rhombohedral PtRh4Si2 in R-3m, No. 166 / r2SCAN meta-GGA / formation enthalpy: -0.49 eV per atom
orthorhombic CoIr3 in Imm2, No. 44, parallel spins / r2SCAN meta-GGA / density of states within about 0.4 eV of the Fermi energy: 0.819 states/eV per atom / degree of spin polarisation around E_F: -22.38 % / maximum local spin moment: 2.237 μ_B
FePt3Mg2 in P4/mmm / WC / density of states within about 0.2 eV of the Fermi energy: 0.701 states/eV per atom / degree of spin polarisation around E_F: -55.29 % / maximum local spin moment: 3.169 μ_B
Ru4SiGe in Pmn21 / SevenNet-0 (machine-learned potential) / bulk modulus B_0: 233 GPa